Simulation summary

Formula; Symmetry; Case; Method; Remark; ω_max(Γ) [cm-1]
Mg3Hg3Se5Te; P3m1; -; r2SCAN meta-GGA; without LO-TO splitting; 298
ScHfAl; P4/nmm; -; HSE06 hybrid DFT; without LO-TO splitting; 277
GaAl4As2P3; I-4m2; -; DFT (PBEsol); without LO-TO splitting; 450
Al2GaB6; R-3m; -; PET-OMat-S (machine-learned potential); without LO-TO splitting; 917
NaAgTe; P63/mmc; -; WC; without LO-TO splitting; 173
famatinite-type Cu3AsSe4; -; [001] axis strained uniaxially by -0.8%; DFT (PBEsol); without LO-TO splitting; 224
BaNbP2O8; C2/m; +2.25% uniaxial strain along [100]; DFT (PBEsol); without LO-TO splitting; 1158
Lu2WO6; I-42m; -; r2SCAN meta-GGA; without LO-TO splitting; 995
rhombohedral LaGaO3; R-3c; [0001] axis strained uniaxially by -1%; r2SCAN meta-GGA; without LO-TO splitting; 723
Li2PbSSe2; Cmc21; -; DFT (PBEsol); without LO-TO splitting; 351
Al4NPBi2; Pm; -; MACE-MPA-0 (machine-learned potential); "doubtful: it relaxed to a cell whose proportions differ from the given one's by over 8%; without LO-TO splitting"; 564
Si4GeSn3; Pmm2; under biaxial strain of +1.6% in the (010) plane, other dimensions fixed; HSE06 hybrid DFT; without LO-TO splitting; 428
Mg2YCo2; I4/mmm; -; MACE-MPA-0 (machine-learned potential); without LO-TO splitting; 316
LaPdSi; I41md; [110] axis strained uniaxially by +1.5%; DFT (PBEsol); without LO-TO splitting; 322
Zn2Cu; P4/nmm; -2.4% biaxial strain in the (001) plane; DFT (PBEsol); without LO-TO splitting; 226
Sc2ZrN; Immm; -; PET-OMAD-S (machine-learned potential); without LO-TO splitting; 528